{"compound": "the reaction ZnCl* → Zn* + Cl* on Mo(110)", "method": "r2SCAN+rVV10//rev-vdW-DF2", "remark": "this method puts whole depositions too far uphill", "reaction energy E_rxn, non-interacting separate adsorbates [eV]": -0.64}
{"compound": "CH₃NHCHCH₂(ads) → CH₃NHCCH₂(ads) + H(ads) on the Ru(0001) surface", "method": "r2SCAN+rVV10//rev-vdW-DF2", "remark": "not checked against measurements", "reaction energy E_rxn, non-interacting separate adsorbates [eV]": -0.36}
{"compound": "amorphous SiO₂ with 4.1 OH/nm²", "system": "reaction O-H* + O-Zr(NEtMe)3* → (O)2Zr(NEtMe)2* + HNEtMe (later ligand exchange; following O-H* + Zr(NEtMe)4 → O-Zr(NEtMe)3* + HNEtMe; the grafted Zr is bonded to one O of the surface), surface supercell of 1.45 nm²", "method": "r2SCAN+rVV10", "remark": "not checked against measurements; may be largely strain; one patch of a glass that a learned potential made", "energy change of reaction, final state = separated products [eV]": -0.03, "E_rxn, adsorbed final state, no desorption [eV]": -0.75, "energy required to desorb the gaseous product [eV]": 0.72}
{"compound": "H-covered Si(001)-2×1, with its top layer of Ge", "system": "reaction H* + H* → H2(g) (recombinative desorption) at neighbouring atoms of two dimers in one row (Ge-H and Ge-H), 2.36 nm² cell", "method": "rev-vdW-DF2//r2SCAN+rVV10", "remark": "not checked against measurements", "energy change of reaction, final state = separated products [eV]": 1.53}